Mn$_{3}$Al$_{2}$O$_{8}$ (C2/m, No. 12) / HSE06 hybrid DFT / wavenumber of the most intense infrared band calculated with HSE06 639 cm-1 / maximum IR mode intensity calculated with HSE06 2235 km/mol per formula unit / volume-normalised total infrared band strength at the HSE06 level 88.97 km/mol per Å³ / HSE06 intensity of the strongest IR band as a share of the total IR intensity 19 % / HSE06 maximum zone-center phonon frequency without the non-analytical term correction 771 cm-1
double perovskite barium manganese tungstate / HSE06 hybrid DFT (remark: with a line 86% as strong at 298 cm⁻¹) / wavenumber of the most intense infrared band calculated with HSE06 574 cm-1
MgRu$_{2}$O$_{6}$ (P4$_{2}$/mnm, No. 136) / HSE06 hybrid DFT (remark: with a line 100% as strong at 438 cm⁻¹) / wavenumber of the most intense infrared band calculated with HSE06 582 cm-1
triclinic CuWO4 (P-1) / HSE06 hybrid DFT (remark: with a line 91% as strong at 550 cm⁻¹) / wavenumber of the most intense infrared band calculated with HSE06 781 cm-1
NiTeO$_{4}$ (P2$_{1}$/c, No. 14) / HSE06 hybrid DFT (remark: with a line 91% as strong at 686 cm⁻¹) / wavenumber of the most intense infrared band calculated with HSE06 666 cm-1
ZnMnGeO$_{4}$ (Pnma, No. 62) / HSE06 hybrid DFT (remark: with a line 88% as strong at 430 cm⁻¹) / wavenumber of the most intense infrared band calculated with HSE06 331 cm-1
ilmenite-type MnSnO$_{3}$ / HSE06 hybrid DFT (remark: with a line 81% as strong at 304 cm⁻¹) / wavenumber of the most intense infrared band calculated with HSE06 443 cm-1
CuTi$_{2}$O$_{2}$(PO$_{4}$)$_{2}$ (P2$_{1}$/c, No. 14) / HSE06 hybrid DFT (remark: with a line 87% as strong at 1058 cm⁻¹) / wavenumber of the most intense infrared band calculated with HSE06 712 cm-1